Simulation summary

According to MACE-MPA-0 (machine-learned potential), Ta2Nb2C3 (R3m) has a lowest zone-center optical phonon frequency (negative if imaginary) of 69.05 cm-1.
At the MACE-MPA-0 (machine-learned potential) level, Y2SSe2 (P-6m2) shows a lowest zone-center optical phonon frequency (negative if imaginary) of -51.23 cm-1.